## germanium vacancy (V_Ge) near the interface of SiO2 with (001)-oriented Si0.75Ge0.25 biaxially strained to match silicon, 0.5 Å into the Si0.75Ge0.25 from interface 1, at a site bonded to 1 Ge + 3 Si, Fermi level at the VBM of Si0.75Ge0.25, against Ge
HISS results
remark: one site in one model; includes a wider rearrangement of the stack; not checked against measurements
formation energy of the 0 charge state: 0.66 eV

## non-crystalline InGaZnO4, Zn atom (bonded to 4 O; 2.67 Å from the defect) at interstitial H (charge -1; as a hydroxyl; nearest metals Zn at 2.6 Å, Zn at 2.7 Å, In at 2.7 Å, In at 2.9 Å and Zn at 3.4 Å)
r2SCAN results
remark: such values missed their lab check; a learned potential made the glass; it may ionize in a larger cell; metals trap two of the electrons, and in HSE06 such forms are almost never as stable as charge +1
⁶⁷Zn NQCC (C_Q): -18.2 MHz
EFG tensor asymmetry: 0.84